At the HSE06+rVV10 on r2SCAN+rVV10 geometries level, one Sn atom on a free-standing 1H-WSe2 monolayer with a top-bottom Se vacancy pair at the closest possible separation (remark: not checked against measurements) shows an Eb for penetration through the sheet, from the landing site of 2.80 eV. According to ωB97M-V//r2SCAN+rVV10, the reaction [C2H3O2]* + AlMe2(OiPr) → Me* + [C2H3O2]AlMe(OiPr) (AlMe2(OiPr) = isopropoxodimethylaluminium) at a full inhibitor layer of acetic acid (bound by AcOH + OH* → C2H3O2* + H2O; 3.4 per nm²) on a-SiO2 with a surface OH coverage of 4.1 per nm² (simulation cell cross-section 1.45 nm²) (remark: not checked against measurements; one patch of a glass that a learned potential made; the slab has a lower form) has a reaction energy to the adsorbed products, relative to the separated reactants of -1.99 eV and a reaction energy to the fully separated products, referenced to the separated reactants of -1.03 eV. At the scalar-relativistic CCSD(T) level, an isolated pair of neutral K and Cu atoms (lowest electronic state found, head-on collision, by centre-of-mass energy) (remark: not checked against measurements) shows a distance of closest approach r0 at E = 1 eV of 1.875 Å, a distance of closest approach r0 at E = 3 eV of 1.698 Å, a distance of closest approach r0 at E = 10 eV of 1.442 Å, a distance of closest approach r0 at E = 30 eV of 1.199 Å, a distance of closest approach r0 at E = 100 eV of 0.926 Å and a distance of closest approach r0 at E = 300 eV of 0.704 Å. According to LAK on r2SCAN geometries, an O atom (bonded to 1 Ga and 3 Zn at 1.91 to 1.98 Å) in a-Ga-Zn-O (cation ratio Ga:Zn = 1:1) (quenched sample no. 1, free of defects) (remark: such values missed their lab check; a learned potential made the glass) has an oxygen-17 quadrupolar coupling C_Q of 1.76 MHz. According to HSE06 (partly with r2SCAN force constants) + T-matrix and Boltzmann transport, a substitutional Se impurity at the N site (SeN) in wurtzite aluminium nitride (defects of charge +1 at 1×10²⁰ cm⁻³, no scattering by free electrons or holes, mean over crystal directions) (remark: the same calculation in r2SCAN missed its lab check on dopants that give free carriers; the defect's scattering is probably a little low) has a phonon thermal conductivity kph at room temperature for a Casimir length of 20 nm of 27.1 W/mK, a phonon thermal conductivity kph at room temperature for a Casimir length of 100 nm of 52.8 W/mK and a phonon thermal conductivity kph at room temperature for a Casimir length of 1000 nm of 81.7 W/mK. At the PBE0-D3(BJ)//ωB97X-D3(BJ) level, the gas-phase dissociative ionization e⁻ + InBr3(OMe2) → InBr3 + Me2O⁺ + 2 e⁻ (remark: not checked against measurements) shows a thermodynamic threshold (T = 0 K) of 10.48 eV. At the PBEsol on r2SCAN geometries level, Mo diffusion via vacancies in RuAl (ruthenium monoaluminide) (space group Pm-3m, no. 221) (substitutional on the Al site, paired with V_Al) (remark: the same calculation in r2SCAN missed its lab check; the vacancy wasn't relaxed in its final electronic state) shows an activation energy of diffusion at a fixed vacancy concentration of 4.04 eV. According to ωB97M-V without VV10//ωB97X-D3(BJ), gaseous HfCp(NMe2)2 (name: (cyclopentadienyl)bis(dimethylamido)hafnium) (remark: not checked against measurements) has a mean static electronic polarizability volume α′ of 25.2 Å^3. According to DFT (r2SCAN), an O atom (bonded to 1 In and 2 Ga; 2.82 Å from the defect) at interstitial H (charge +1; as a hydroxyl; nearest metals In at 2.7 Å, In at 2.8 Å, In at 2.9 Å, In at 2.9 Å and In at 3.0 Å) in a-InGaZnO (In:Ga:Zn = 2:3:1) (remark: not checked against measurements; a learned potential made the glass; without the cell's charged background, about 0.2 eV higher per unit of positive charge; with the core hole its sign may differ) has an O 1s binding energy shift in the initial-state approximation, relative to the O mean in the pristine film of 0.24 eV and an O 1s binding energy shift without final-state effects, relative to the same atom in the absence of the defect of 0.06 eV. According to hybrid DFT (HSE06), interstitial Cu in zinc-blende SiGe (space group F-43m) (an ordered alloy, charge 0, spin 1/2, about Td symmetry, nucleus: Ge with 4 Si at 2.40 Å, 4.81 Å from the atom with the most spin, mean of 4 alike) (remark: probably depends on the cell's size; the isotropic part lacks core polarization) has an isotropic ⁷³Ge hyperfine constant of -7.73 MHz and a ⁷³Ge dipolar hyperfine constant T (A∥ = a_iso + 2T) of -0.10 MHz. According to DFT (r2SCAN), C49 hafnium disilicide (space group Cmcm, no. 63) (remark: not checked against measurements) has an areal ballistic conductance for transport normal to the (001) plane of 0.409 ×10¹⁵ S/m², an areal ballistic conductance for transport normal to the (100) plane of 0.356 ×10¹⁵ S/m², an areal ballistic conductance for transport normal to the (010) plane of 0.221 ×10¹⁵ S/m², an areal ballistic conductance for transport normal to the (110) plane of 0.351 ×10¹⁵ S/m², an areal ballistic conductance for transport normal to the (101) plane of 0.379 ×10¹⁵ S/m² and an areal ballistic conductance for transport normal to the (011) plane of 0.402 ×10¹⁵ S/m². According to DFT (r2SCAN), S substituting for Sc at the coincidence interface of Al3Sc(111) with Si-terminated 3C-SiC(111) (areal solute density 1/1.16 nm⁻², commensurate 4:13 surface cells, θ = 13.9°, ε(SiC) = 4.1%, 4.1%) (remark: this method missed its lab check; an idealized interface, with no sites tried inside the SiC; the conductor would break within itself first) has a change in ideal work of separation per segregant atom, Rice-Wang thermodynamic model, segregant on the Al3Sc fracture surface (negative if embrittling) of 0.27 eV and a shift in the work of separation per unit interface area due to segregation, for cleavage leaving the solute on Al3Sc of 0.04 J m⁻². According to DFT (r2SCAN), tungsten-doped R3m InGaZnO4 with a dopant concentration of 1.4×10²¹ cm⁻³ (11.1% of the zinc sites) (crystalline, separate Ga and Zn layers, periodic dopants (q = 0, site sym. m), undoped r2SCAN cell, w/o SOC) (remark: the same calculation in HSE06 missed its lab check) has an optical effective mass along the c axis (undoped host, rigid bands, same electron concentration) of 1.01 mₑ and an optical effective mass perpendicular to the c axis (undoped host, rigid bands, same electron concentration) of 0.540 mₑ. At the rev-vdW-DF2//r2SCAN+rVV10 level, the reaction O-H* + WF6 → O-WF5* + HF (first ligand exchange) on OH-terminated amorphous InGaZnO4 (6.9 OH/nm²) (periodic surface cell, 1.16 nm²) (remark: not checked against measurements; one patch of a glass that a learned potential made; other bonds change too) shows a reactant adsorption energy (negative if bound) of -1.36 eV, a reaction energy with both reactants and products at infinite separation of -0.72 eV, an energy change from separated reactants to products still adsorbed on the surface of -1.47 eV and a desorption energy E_des (gaseous product) of 0.75 eV. According to hybrid DFT (HSE06), an Al atom (bonded to 4 O at 1.77 to 1.96 Å and 1 F at 1.78 Å; bonded to the added F; 3.3 Å into the amorphous Al2O3 from the interface) at an O vacancy with added 2 F (charge 0; 5.6 Å into the amorphous Al2O3 from the interface) in a stack of a-Al2O3-coated a-InGaZnO4 (remark: one small model of the interface) has an Al IAO charge (ground state) of 1.35 e. At the optB88-vdW//r2SCAN+rVV10 level, a full inhibitor layer of 1,2-ethanedithiol (bound by ethanedithiol + NH2* → C2H5S2* + NH3) on amorphous Si3N4, surface groups: 4.3 NH2/nm² + 4.3 NH/nm² (supercell area 1.16 nm², surface density 3.4 molecules per nm²) (remark: r2SCAN+rVV10 missed its lab check on layers' densities and losses; one patch of a glass that a learned potential made; the slab has a lower form; this layer may not form) shows a mean ΔE_rxn per molecule of -0.42 eV and an adsorption reaction energy of the weakest-bound molecule in the layer (negative = exothermic) of -0.44 eV. According to rev-vdW-DF2, the reaction CH3C(O)O* + O* → CH2C(O)O* + OH* on Ru(10-15) (remark: this method missed its lab check; the barrier may be too low, as DFT didn't follow the whole path) has an activation barrier from reactants adsorbed at infinite separation of 1.84 eV. According to rev-vdW-DF2, γ-TiH (space group P42/mmc) (remark: not checked against measurements) has a formation enthalpy of -0.4 eV/atom. At the DFT (r2SCAN) level, the N-vacancy pair (NO–VO) in rutile germanium(IV) oxide (space group P42/mnm, no. 136) (most stable geometry for each charge state) (remark: not checked against measurements) shows a P_min (q = +1, EF at VBM), lowest principal value of the elastic dipole tensor Pij (P > 0 for expansion) of 0.5 eV, an intermediate principal value of the elastic dipole tensor (positive = expansive) for charge state +1, Fermi level at the VBM of 6.8 eV and a maximum principal elastic dipole, charge +1, EF − E_VBM = 0 (positive for expansion) of 9.9 eV. At the r2SCAN+rVV10//rev-vdW-DF2 level, decomposition of adsorbed Ti(NH3)Cl4 to adsorbed TiCl4 and adsorbed NH3 on N/Ti-terminated TiN(100) (remark: this method puts whole depositions too far uphill) shows a surface reaction energy ΔE, each adsorbate in its own cell of 0.16 eV. According to DFT-PBEsol, L21 Ni2ScAl has a unit-cell parameter a of 5.9815 Å. In the lab, Ni2ScAl (Fm-3m) shows a = 5.99 Å (MnCu2Al type). According to DFT (r2SCAN), Sc-substituted polar orthorhombic Hf0.5Zr0.5O2 with Sc on 6.25% of cation sites and 1.56% of the O sites vacant to compensate it ((111) film, biaxial strain ε = -2%, one quasi-random cation arrangement in a Hf15Zr15Sc2O63 cell) (remark: not checked against measurements) has an average low-frequency dielectric constant at constant strain of 22.2, a film k value (static, out-of-plane, fixed strain) of 23.0, a direction-averaged optical permittivity of 4.84, a static dielectric constant for E ∥ a (long axis), clamped cell of 19.3, an ε22^S (static) of 23.1 and an εc at fixed strain (static, polar axis) of 24.2. According to DD-RSH-CAM, the B interstitial (B_i) in 3C-carborundum (remark: a lower state may be missing; a charge may not be stable; this method missed its lab check on levels) has a FWHM at room temperature of the luminescence from hole capture by a centre of charge +2 of 0.57 eV. According to PBEsol ΔSCF on HSE06 geometries, an N atom (bonded to 3 Si at 1.64 to 1.80 Å; 2.9 Å from the defect's centre; 4.3 Å into the amorphous Si3N4 from the interface at the Ga face (0001) of GaN) at an N vacancy (charge +1; 5.1 Å into the amorphous Si3N4 from the interface at the Ga face (0001) of GaN) in a stack of polar-oriented GaN with Si3N4 overlayers (remark: atoms' shifts narrowly missed their lab check; one small model of the interface; includes a wider rearrangement of the stack; atoms move off their sites; includes this model's interface dipole; not converged with the cell's size) has a ΔEB(N 1s) with respect to the mean EB inside the GaN without the defect of 0.65 eV and an initial-state N 1s CLS vs. the mean line of the defect-free GaN interior of -0.02 eV.